[r²SCAN+rVV10] C14H12N2O5S (P21): electron density-of-states effective mass = 9.8 m_e, 300 K effective density of conduction-band states N_C = 7.7e+20 cm⁻³, energy separation between the two lowest conduction bands = 0.00 eV, effective mass of a hole (m*_h) = 4.6 m_e, valence band DOS mass = 9.8 m_e, effective DOS N_v (T = 300 K) = 7.7e+20 cm⁻³
[r2SCAN] Ca2YbRuO6 (P21/c): electron density-of-states effective mass = 15 m_e, 300 K effective density of conduction-band states N_C = 1.4e+21 cm⁻³, energy difference from the first conduction band to the next with the same spin = 0.28 eV, effective mass of a hole (m*_h) = 4.0 m_e, valence band DOS mass = 3.9 m_e, effective DOS N_v (T = 300 K) = 1.9e+20 cm⁻³
[r2SCAN] TlMnAs3S6 (P31c): electron density-of-states effective mass = 2.9 m_e, 300 K effective density of conduction-band states N_C = 1.2e+20 cm⁻³, energy difference from the first conduction band to the next with the same spin = 0.00 eV, effective mass of a hole (m*_h) = 4.8 m_e, valence band DOS mass = 7.5 m_e, effective DOS N_v (T = 300 K) = 5.2e+20 cm⁻³
[r²SCAN+rVV10] NaTlHg2Cl8 (P-1): electron density-of-states effective mass = 0.81 m_e, 300 K effective density of conduction-band states N_C = 1.8e+19 cm⁻³, energy separation between the two lowest conduction bands = 1.67 eV, effective mass of a hole (m*_h) = 1.8 m_e, valence band DOS mass = 4.4 m_e, effective DOS N_v (T = 300 K) = 2.3e+20 cm⁻³
[r2SCAN] Li4VO4F (Cc): electron density-of-states effective mass = 15 m_e, 300 K effective density of conduction-band states N_C = 1.4e+21 cm⁻³, energy separation between the two lowest conduction bands = 0.00 eV, effective mass of a hole (m*_h) = 9.6 m_e, valence band DOS mass = 9.0 m_e, effective DOS N_v (T = 300 K) = 6.8e+20 cm⁻³
[r2SCAN] PdRuF6 (P-31c): electron density-of-states effective mass = 10 m_e, 300 K effective density of conduction-band states N_C = 8.1e+20 cm⁻³, energy difference from the first conduction band to the next with the same spin = 0.00 eV, effective mass of a hole (m*_h) = 5.0 m_e, valence band DOS mass = 8.7 m_e, effective DOS N_v (T = 300 K) = 6.4e+20 cm⁻³
[r2SCAN] scheelite-type NaLaMo2O8 (I-4): electron density-of-states effective mass = 3.4 m_e, 300 K effective density of conduction-band states N_C = 1.6e+20 cm⁻³, energy separation between the two lowest conduction bands = 0.18 eV, effective mass of a hole (m*_h) = 3.7 m_e, valence band DOS mass = 7.7 m_e, effective DOS N_v (T = 300 K) = 5.3e+20 cm⁻³
[r2SCAN] K3AgF4 (I4/mmm): electron density-of-states effective mass = 0.61 m_e, 300 K effective density of conduction-band states N_C = 1.2e+19 cm⁻³, energy separation between the two lowest conduction bands = 4.26 eV, effective mass of a hole (m*_h) = 4.3 m_e, valence band DOS mass = 13 m_e, effective DOS N_v (T = 300 K) = 1.2e+21 cm⁻³
[HSE06+SOC] AgInSe2 (silver indium selenide) (R-3m): electron density-of-states effective mass = 0.87 m_e, 300 K effective density of conduction-band states N_C = 2e+19 cm⁻³, effective mass of a hole (m*_h) = 0.40 m_e, minimum hole effective mass over all directions = 0.28 m_e, m_h* in the heaviest direction = 0.52 m_e, valence band DOS mass = 3.8 m_e
[r²SCAN+rVV10] NaNpPo2 (R-3m): electron density-of-states effective mass = 0.69 m_e, 300 K effective density of conduction-band states N_C = 1.4e+19 cm⁻³, energy difference from the first conduction band to the next with the same spin = 0.36 eV, energy separation to the opposite-spin conduction band minimum = 0.58 eV, effective mass of a hole (m*_h) = 0.37 m_e, valence band DOS mass = 0.57 m_e
[r2SCAN] Tl2CaCdF6 (P4/mmm): electron density-of-states effective mass = 0.58 m_e, 300 K effective density of conduction-band states N_C = 1.1e+19 cm⁻³, energy separation between the two lowest conduction bands = 2.27 eV, effective mass of a hole (m*_h) = 1.0 m_e, valence band DOS mass = 2.2 m_e, effective DOS N_v (T = 300 K) = 8.3e+19 cm⁻³
[r2SCAN] AcBiSnO6 (P-31c): electron density-of-states effective mass = 0.48 m_e, 300 K effective density of conduction-band states N_C = 8.4e+18 cm⁻³, energy separation between the two lowest conduction bands = 0.58 eV, effective mass of a hole (m*_h) = 2.7 m_e, valence band DOS mass = 9.3 m_e, effective DOS N_v (T = 300 K) = 7.1e+20 cm⁻³
[r²SCAN+rVV10] Co(NH3)3(CN)3 (R-3): electron density-of-states effective mass = 23 m_e, 300 K effective density of conduction-band states N_C = 2.7e+21 cm⁻³, energy separation between the two lowest conduction bands = 0.00 eV, valence-band separation E_v1 − E_v2 = 0.00 eV
[r2SCAN] Bi2O2S (I4/mmm): electron density-of-states effective mass = 0.23 m_e, 300 K effective density of conduction-band states N_C = 2.8e+18 cm⁻³, energy separation between the two lowest conduction bands = 3.56 eV, effective mass of a hole (m*_h) = 0.85 m_e, valence band DOS mass = 13 m_e, effective DOS N_v (T = 300 K) = 1.2e+21 cm⁻³
[r²SCAN+rVV10] C8H8N2O2S4Zn (P-1): electron density-of-states effective mass = 8.2 m_e, 300 K effective density of conduction-band states N_C = 5.9e+20 cm⁻³, energy separation between the two lowest conduction bands = 0.00 eV, effective mass of a hole (m*_h) = 12 m_e, valence band DOS mass = 13 m_e, effective DOS N_v (T = 300 K) = 1.2e+21 cm⁻³
[r²SCAN+rVV10] C38H8F20Mo2N2O8 (P-1): electron density-of-states effective mass = 11 m_e, 300 K effective density of conduction-band states N_C = 8.8e+20 cm⁻³, energy separation between the two lowest conduction bands = 0.33 eV, effective mass of a hole (m*_h) = 20 m_e, valence band DOS mass = 11 m_e, effective DOS N_v (T = 300 K) = 8.8e+20 cm⁻³